- GaAl2NP2 (I-4m2, No. 119): PBE+D3 volume 16.4 Å³/atom
- LiNi2Sn (Fm-3m): MACE-MPA-0 (machine-learned potential) formation energy -0.28 eV/atom
- Mo2SSe3 (P-6m2, No. 187): PBE0 calculated band gap 1.51 eV
- niobium manganese boride (NbMnB4) (Pmmm, No. 47): DFT (LDA) magnetic moment 0.00 μB/atom
- thallium bismuth oxide (TlBiO3) (Pbcm, No. 57), at the lattice parameters of TlVO3: DFT-HSE06 calculated band gap 1.70 eV
- lithium iron iridium oxide (Li5Fe2Ir2O10) (C2, No. 5): DFT-r2SCAN magnetic moment 0.01 μB/atom
- LiBaP (P-6m2), on the lattice of LiBaAs: DFT-PBEsol lowest optical phonon at the zone centre (negative if imaginary) 83.12 cm⁻¹
- LaYAl2O6 (R32), -2% uniaxial strain along [0001]: DFT-PBE volume 10.7 Å³/atom
- BaZnC2O6 (R-3m, No. 166): DFT-PBEsol hole mass (harmonic mean over directions) 1.721 m_e, shear modulus (Hill average) 27.53 GPa, Young's modulus (Hill average) 74.53 GPa, elastic constant C11 185.6 GPa, elastic constant C12 83.94 GPa
- TiSi2O6 (C2), -0.75% biaxial strain in the (001) plane: RPBE calculated band gap 4.13 eV
- gallium aluminum arsenide (GaAlAs2) (Cm, No. 8), [100] axis strained by +1.6%, remaining dimensions unchanged: HSE06@PBE calculated band gap 1.72 eV
- half-Heusler TiPtGe, +0.8% isotropic strain within the (001) plane: DFT-HSE06 calculated band gap 1.58 eV
- bismuth telluride (Bi2Te3) (R-3m, No. 166): GW (G₀W₀@PBE) calculated smallest direct gap 0.461 eV [experiment: smallest direct gap = 0.18 eV]
- In4GaP2As3 (R3m, No. 160): DFT-PBEsol formation energy -0.19 eV/atom
- Cs2AuSbCl6 (P4/mmm, No. 123), at 2 GPa: DFT-PBEsol volume 28.3 Å³/atom
- MgCd4O5 (I-4): DFT-PBEsol density 6.015 g/cm³, mean distance to the nearest neighbour 2.084 Å, lattice constant a 7.836 Å, lattice constant c 4.981 Å, mean distance from the Cd site to its 4 nearest neighbours 2.198 Å
- MgMnO2 (P3m1): DFT-PBEsol (remark: not the ground state; without LO-TO splitting) highest zone-center phonon 501 cm-1
- cobalt palladium nickel silicide (CoPdNiSi6) (Imm2, No. 44), +1.6% axial strain in the [010] direction: SCAN density of states within about 0.2 eV of the Fermi level 0.151 states/eV per atom
- A-type Y2O3 (P-3m1, No. 164): PBE0@PBE calculated smallest direct gap 7.088 eV [experiment: Y2O3 (Ia-3): band gap = 5.6 eV (approximate value)]
- niobium chromium nitride (Nb2CrN3) (Immm, No. 71): r2SCAN+rVV10 magnetic moment 0.47 μB/atom
- NaMgHBr2 (Pmmm, No. 47): DFT-PBEsol electron effective mass 0.36 m_e
- Mg2HgSeTe2 (I-4m2), on the lattice of Cd2HgSeTe2: PET-OMAD-S (machine-learned potential) elastic constant C44 15.69 GPa, Poisson's ratio (Hill average) 0.354, longitudinal speed of sound in a polycrystal 3.138 km/s, transverse speed of sound in a polycrystal 1.490 km/s, elastic Debye temperature 156.8 K
- LuYNi2In intermetallic (Amm2, No. 38), +3% isotropic strain within the (100) plane: DFT-PBEsol volume 19.7 Å³/atom
- PbS2O5 (P21/c, No. 14): DFT-HSE06 calculated smallest direct gap 5.153 eV
- TiSi5C6 (P3m1): DFT-PBE volume 10.9 Å³/atom
- Na4SnS4 (P-421c): PBEsol+D3(BJ) calculated smallest direct gap 1.968 eV
- PtPd3CuAl3 intermetallic (P4mm, No. 99), -2.4% isotropic strain within the (100) plane: DFT-r2SCAN volume 13.9 Å³/atom
- molybdenum tin telluride (Mo3SnTe8), nanosheet, in-plane strain: +1.2%, biaxial: PBE+D3(BJ) density of states within about 0.2 eV of the Fermi level 0.482 states/eV per atom, energy relative to the unstrained cell 2.742 meV/atom, mean in-plane stress, positive in tension 1.800 N/m
- BaPbSn2O6 (P4/mmm), +0.8% uniaxial strain along [110]: MACE-MPA-0 (machine-learned potential) volume 14.4 Å³/atom
- CaGaSiH (P3m1, No. 156), at the lattice parameters of CaGaGeH: DFT-PBE (remark: doubtful) mean distance to the nearest neighbour 2.127 Å
- IrCo5 intermetallic (Amm2, No. 38), at 6 GPa: DFT-PBE volume 11.3 Å³/atom
- Ca2BiTaO6 (I4/m), at 2.5 GPa: DFT-PBEsol calculated smallest direct gap 2.414 eV